Computed values

Σ27 (552)[1-10] symmetric tilt grain boundary in bcc Mo by LAK + Landauer transport (remark: the same calculation in r2SCAN missed its lab check) => area-normalized resistance 0.763 fΩ m², mean electron reflection probability 46.6 %, areal Landauer conductance 0.6105 ×10¹⁵ S/m²
the asymmetric 54° grain boundary (-10 -3 -1)/(9 4 -3) in θ-CuAl2 by LAK + Landauer transport (remark: the same calculation in r2SCAN missed its lab check on pure metals' clean boundaries) => area-normalized resistance 1.07 fΩ m², average electron reflection coefficient, incident from the (-10 -3 -1) grain 49.5 %, average electron reflection coefficient, incident from the (9 4 -3) grain 49.8 %, areal Landauer conductance 0.4624 ×10¹⁵ S/m²
C11b MoSi2 (314) twin boundary by PBEsol + Landauer transport (remark: the same calculation in r2SCAN missed its lab check on pure metals' clean boundaries; sensitive to the cell, as the crystal has few channels) => area-normalized resistance 11.8 fΩ m², mean electron reflection probability 63.0 %, areal Landauer conductance 0.05323 ×10¹⁵ S/m²
asymmetric 30.0° tilt grain boundary about [0001], (1 -2 1 0)/(1 -1 0 0) in hcp Ru by r2SCAN + Landauer transport (remark: this method missed its lab check) => area-normalized resistance 0.883 fΩ m², average electron reflection coefficient, incident from the (1 -2 1 0) grain 56.4 %, average electron reflection coefficient, incident from the (1 -1 0 0) grain 55.3 %, areal Landauer conductance 0.6326 ×10¹⁵ S/m²
the (331) twin boundary in C54 TiSi2, with a the shortest axis and c the longest by LAK + Landauer transport (remark: the same calculation in r2SCAN missed its lab check on pure metals' clean boundaries) => area-normalized resistance 1.86 fΩ m², mean electron reflection probability 55.0 %, areal Landauer conductance 0.2952 ×10¹⁵ S/m²
asymmetric 44.4° grain boundary (1 -11 5)/(-1 -1 1) (Σ21) in fluorite NiSi2 by LAK + Landauer transport (remark: the same calculation in r2SCAN missed its lab check on pure metals' clean boundaries) => area-normalized resistance 4.74 fΩ m², average electron reflection coefficient, incident from the (1 -11 5) grain 70.7 %, average electron reflection coefficient, incident from the (-1 -1 1) grain 72.5 %, areal Landauer conductance 0.1511 ×10¹⁵ S/m²
CsCl-type NiAl bicrystal misoriented by 35.4° with Ni-for-Al substitution at its asymmetric Σ27 (1 -4 1)/(-11 -4 5) boundary, most favorable arrangement found at an antisite density of 1.92 nm⁻² by LAK + Landauer transport (remark: the same calculation in r2SCAN missed its lab check on pure metals' clean boundaries) => area-normalized resistance 0.849 fΩ m², average electron reflection coefficient, incident from the (1 -4 1) grain 45.6 %, average electron reflection coefficient, incident from the (-11 -4 5) grain 47.0 %, areal Landauer conductance 0.5452 ×10¹⁵ S/m²
fcc-Rh(111)/B/fcc-Rh(111) with an interfacial B areal density of 3.6 nm⁻², written bottom/top, close-packed rows ∥, the two leads aligned with each other by PBEsol + Landauer transport (remark: the same calculation in r2SCAN missed its lab check on sharp joins of pure metals; an idealized interface) => area-normalized resistance 0.127 fΩ m², mean electron reflection probability 21.6 %, areal Landauer conductance 1.699 ×10¹⁵ S/m²
the Al-rich antiphase boundary on (1 0 0) with displacement vector 1/2[1 -1 1] in CsCl-type RuAl by PBEsol + Landauer transport (remark: the same calculation in r2SCAN missed its lab check on pure metals' clean boundaries) => area-normalized resistance 1.94 fΩ m², mean electron reflection probability 71.2 %, areal Landauer conductance 0.3675 ×10¹⁵ S/m²
the hcp Os(0001) / bcc W(110) junction, listed from the bottom up, matched at 15:14 surface cells, strained by up to 1%, each crystal's close-packed rows turned from the last one's by 11° by r2SCAN + Landauer transport (remark: this method missed its lab check; an idealized interface) => area-normalized resistance 1.25 fΩ m², mean electron reflection probability for incidence from the lower Os 68.3 %, ⟨R⟩ for electrons impinging from the top W lead 44.6 %, areal Landauer conductance 0.4530 ×10¹⁵ S/m²
the (30-31) twin boundary in WC-type MoP by r2SCAN + Landauer transport (remark: this method missed its lab check on pure metals' clean boundaries) => area-normalized resistance 3.02 fΩ m², mean electron reflection probability 65.0 %, areal Landauer conductance 0.2157 ×10¹⁵ S/m²
Σ5 (430)/(100)[001] asymmetric tilt grain boundary in fcc Ag by LAK + Landauer transport (remark: the same calculation in r2SCAN missed its lab check) => area-normalized resistance 0.199 fΩ m², average electron reflection coefficient, incident from the (430) grain 17.2 %, average electron reflection coefficient, incident from the (100) grain 12.6 %, areal Landauer conductance 0.7481 ×10¹⁵ S/m²
Σ13 (510)[001] symmetric tilt grain boundary in bcc W by r2SCAN + Landauer transport (remark: this method missed its lab check) => area-normalized resistance 0.774 fΩ m², mean electron reflection probability 40.5 %, areal Landauer conductance 0.5233 ×10¹⁵ S/m²
CsCl-type IrAl(110) / 4 atomic planes of hcp Ru(0001) / CsCl-type IrAl(110) junction, stacking listed from the bottom, 5:10:5 coincidence supercell, up to 3.2% strain, close-packed rows aligned by LAK + Landauer transport (remark: the same calculation in r2SCAN missed its lab check on sharp joins of pure metals; an idealized interface) => area-normalized resistance 11.3 fΩ m², mean electron reflection probability 76.1 %, areal Landauer conductance 0.06727 ×10¹⁵ S/m²
the (321) twin boundary in C11b WSi2 by PBEsol with spin–orbit coupling + Landauer transport (remark: the same calculation in r2SCAN missed its lab check on pure metals' clean boundaries; sensitive to the cell, as the crystal has few channels) => area-normalized resistance 23.3 fΩ m², mean electron reflection probability 76.0 %, areal Landauer conductance 0.03259 ×10¹⁵ S/m²
the (11-23)[1-100] symmetric tilt grain boundary in hcp Zr by r2SCAN + Landauer transport (remark: this method missed its lab check; a lower structure may exist) => area-normalized resistance 4.23 fΩ m², mean electron reflection probability 69.5 %, areal Landauer conductance 0.1642 ×10¹⁵ S/m²
the fcc Cu(111) / 7.5 C atoms per nm² / fcc Cu(111) junction, listed from the bottom up, close-packed rows parallel, the two leads twinned by LAK + Landauer transport (remark: the same calculation in r2SCAN missed its lab check on sharp joins of pure metals; an idealized interface; a lower structure may exist) => area-normalized resistance 0.581 fΩ m², mean electron reflection probability 39.4 %, areal Landauer conductance 0.6776 ×10¹⁵ S/m²
interface between two L1_2-Al3Sc(111) slabs with 8.1 interfacial N atoms per nm², written bottom/top, close-packed rows ∥, the two leads aligned with each other by LAK + Landauer transport (remark: the same calculation in r2SCAN missed its lab check on sharp joins of pure metals; an idealized interface; a lower structure may exist) => area-normalized resistance 2.52 fΩ m², mean electron reflection probability 57.6 %, areal Landauer conductance 0.2288 ×10¹⁵ S/m²
Σ11 (110) twist grain boundary in bcc Ta by r2SCAN + Landauer transport (remark: this method missed its lab check) => area-normalized resistance 0.607 fΩ m², mean electron reflection probability 50.9 %, areal Landauer conductance 0.8400 ×10¹⁵ S/m²
the fcc Rh(111) / 7 atomic planes of bcc Mo(110) / fcc Rh(111) junction, listed from the bottom up, matched at 6:5:6 surface cells, strained by up to 3%, each crystal's close-packed rows turned from the last one's by 19° then 19°, the two leads twinned by r2SCAN + Landauer transport (remark: this method missed its lab check on sharp joins of pure metals; an idealized interface; it has moments that may be an artifact) => area-normalized resistance 1.92 fΩ m², mean electron reflection probability 81.1 %, areal Landauer conductance 0.4231 ×10¹⁵ S/m²
symmetric Σ17(223)[1-10] tilt boundary in face-centered cubic iridium by r2SCAN + Landauer transport (remark: this method missed its lab check; may not be converged) => area-normalized resistance 0.535 fΩ m², mean electron reflection probability 51.0 %, areal Landauer conductance 0.9525 ×10¹⁵ S/m²
fcc-Al(111)/N/fcc-Al(111) with an interfacial N areal density of 8 nm⁻², written bottom/top, close-packed rows ∥, the two leads aligned with each other by r2SCAN + Landauer transport (remark: this method missed its lab check on sharp joins of pure metals; an idealized interface) => area-normalized resistance 0.885 fΩ m², mean electron reflection probability 55.3 %, areal Landauer conductance 0.6255 ×10¹⁵ S/m²
Ir(fcc)/Nb(bcc, 4 ML)/Ir(fcc) stack in the (111)/(110)/(111) orientation, layers named in order from the bottom, domain matching 6:5:6 in surface cells, strain within 0.8%, close-packed rows offset in azimuth by 19° then 19° relative to the preceding layer, two leads crystallographically aligned by LAK + Landauer transport (remark: the same calculation in r2SCAN missed its lab check on sharp joins of pure metals; an idealized interface) => area-normalized resistance 1.54 fΩ m², mean electron reflection probability 74.1 %, areal Landauer conductance 0.4814 ×10¹⁵ S/m²
the (20-25)[1-210] symmetric tilt grain boundary in hcp Os by PBEsol with spin–orbit coupling + Landauer transport (remark: the same calculation in r2SCAN missed its lab check; a lower structure may exist; may depend on the cell's size) => area-normalized resistance 0.852 fΩ m², mean electron reflection probability 54.8 %, areal Landauer conductance 0.6432 ×10¹⁵ S/m²
Σ5 (310)[001] symmetric tilt grain boundary in rock-salt TiN by r2SCAN + Landauer transport (remark: this method missed its lab check on pure metals' clean boundaries; may not be converged) => area-normalized resistance 1.61 fΩ m², mean electron reflection probability 65.7 %, areal Landauer conductance 0.4091 ×10¹⁵ S/m²
the rock-salt TiC(001) / bcc Mo(110) junction, listed from the bottom up, matched at 5:7 surface cells, strained by up to 1.5%, each crystal's close-packed rows turned from the last one's by 9° by r2SCAN + Landauer transport (remark: this method missed its lab check on sharp joins of pure metals; an idealized interface) => area-normalized resistance 6.64 fΩ m², mode-averaged reflection probability of electrons injected from the bottom TiC electrode 61.4 %, ⟨R⟩ for electrons impinging from the top Mo lead 90.3 %, areal Landauer conductance 0.1143 ×10¹⁵ S/m²
hcp Ru(0001) / Al-terminated Cmmm Al2Ti(001) junction, bottom layer named first, 15:4 surface-cell coincidence, residual strain ≤ 1.8%, close-packed rows at 13° to those of the preceding crystal by r2SCAN + Landauer transport (remark: this method missed its lab check on sharp joins of pure metals; an idealized interface) => area-normalized resistance 3.78 fΩ m², mean electron reflection probability for incidence from the lower Ru 89.3 %, mean R for electrons entering the interface from the upper Al2Ti 47.0 %, areal Landauer conductance 0.1803 ×10¹⁵ S/m²
fcc Cu(111) / one sheet of graphene / fcc Cu(111) junction, listed from the bottom up, strained by up to 1.3%, close-packed rows parallel, the two leads aligned, taking the sheet's zigzag rows by r2SCAN + Landauer transport (remark: this method missed its lab check on sharp joins of pure metals; an idealized interface) => area-normalized resistance 21.9 fΩ m², mean electron reflection probability 96.1 %, areal Landauer conductance 0.04379 ×10¹⁵ S/m²
fcc-Rh(111)/hcp-Ti(0001)/fcc-Rh(111) with a 4-atomic-layer Ti film, layers named in order from the bottom, domain matching 16:13:16 in surface cells, strain within 1%, close-packed rows offset in azimuth by 14° then 14° relative to the preceding layer, two leads crystallographically aligned by PBEsol + Landauer transport (remark: the same calculation in r2SCAN missed its lab check on sharp joins of pure metals; an idealized interface) => area-normalized resistance 2.12 fΩ m², mean electron reflection probability 82.5 %, areal Landauer conductance 0.3888 ×10¹⁵ S/m²
the Σ5 (001) twist grain boundary in rock-salt TaC by r2SCAN + Landauer transport (remark: this method missed its lab check on pure metals' clean boundaries; may not be converged) => area-normalized resistance 2.26 fΩ m², mean electron reflection probability 68.1 %, areal Landauer conductance 0.3008 ×10¹⁵ S/m²
asymmetric 101° grain boundary (-1 -2 0)/(0 2 1) in C49 ZrSi2 by LAK + Landauer transport (remark: the same calculation in r2SCAN missed its lab check on pure metals' clean boundaries; a form of nearly equal energy has another resistance; may not be converged) => area-normalized resistance 5.79 fΩ m², average electron reflection coefficient, incident from the (-1 -2 0) grain 62.5 %, average electron reflection coefficient, incident from the (0 2 1) grain 68.0 %, areal Landauer conductance 0.1127 ×10¹⁵ S/m²
asymmetric grain boundary in MnP-type NiSi with boundary planes (-3 1 7) and (0 0 -1) and a misorientation angle of 59° by LAK + Landauer transport (remark: the same calculation in r2SCAN missed its lab check on pure metals' clean boundaries; a lower structure may exist) => area-normalized resistance 2.93 fΩ m², average electron reflection coefficient, incident from the (-3 1 7) grain 63.1 %, average electron reflection coefficient, incident from the (0 0 -1) grain 58.8 %, areal Landauer conductance 0.2083 ×10¹⁵ S/m²